Computed values

r2SCAN+D3(BJ)-ATM gives Hf3TaN3 [R3m] (on the lattice of Hf3ZrN3) a DOS near EF (about ±0.2 eV) of 0.377 states/eV per atom.
r2SCAN+rVV10 gives trigonal Pt3SSe2Te3 [P3m1, no. 156] (+3% uniaxial strain along [1-100], other dimensions held) a DOS near EF (about ±0.2 eV) of 0.297 states/eV per atom.
DFT (LDA) predicts that cubic ZrIrZnIn [F-43m, no. 216] has a DOS near EF (about ±0.2 eV) of 0.258 states/eV per atom and a mean carrier speed at the Fermi energy of 2.805 10⁵ m/s.
DFT-r2SCAN gives trigonal Cu2Zn3 [P-3m1, no. 164] (on the lattice of Cu2Al3) a DOS near EF (about ±0.2 eV) of 0.344 states/eV per atom, a direction-averaged ωp of 8.406 eV, an ab-plane unscreened plasma frequency of 8.544 eV, a c-axis Drude plasma frequency of 8.123 eV, a ρ0λ averaged over transport directions of 7.700 10⁻¹⁶ Ω m² and a (ρλ)_ab of 7.658 10⁻¹⁶ Ω m².
AM05 predicts that Mn2FeAl [P4/mmm] has a DOS near EF (about ±0.2 eV) of 0.837 states/eV per atom, a mean carrier speed at the Fermi energy of 2.472 10⁵ m/s, a spin polarization ratio near the Fermi energy of 5.75 % and a maximum spin magnetic moment on a single atom of 1.803 μB.
DFT-HSE06 predicts that cubic ScCu2In [Fm-3m, no. 225] (on the lattice of GdCu2In) has a DOS near EF (about ±0.2 eV) of 0.322 states/eV per atom and a mean carrier speed at the Fermi energy of 7.255 10⁵ m/s.
r2SCAN+D3(BJ)-ATM gives CuVN2 [R-3m] a DOS near EF (about ±0.2 eV) of 0.400 states/eV per atom and a mean carrier speed at the Fermi energy of 2.419 10⁵ m/s.
DFT-HSE06 gives hexagonal Pt2Te [P63/mmc, no. 194] (+1.5% uniaxial strain along [1-100]) a DOS near EF (about ±0.2 eV) of 0.409 states/eV per atom, a strain energy of 1.559 meV atom⁻¹ and an applied uniaxial stress (σ > 0 for tension) of 1.725 GPa.
HISS predicts that monoclinic Ag2Sn [C2/c, no. 15] has a DOS near EF (about ±0.2 eV) of 0.231 states/eV per atom.
DFT-r2SCAN gives orthorhombic V3C [Cmcm, no. 63] a DOS near EF (about ±0.2 eV) of 0.482 states/eV per atom.
r2SCAN-L predicts that orthorhombic NiAu5 [Cmmm, no. 65] has a DOS near EF (about ±0.2 eV) of 0.437 states/eV per atom.
rev-vdW-DF2 gives monoclinic PdSnTe4 [C2/m, no. 12] a DOS near EF (about ±0.2 eV) of 0.355 states/eV per atom, a VRH shear modulus G of 13.94 GPa, a Young's modulus (Voigt–Reuss–Hill average) of 37.51 GPa and a ν (Hill average) of 0.346.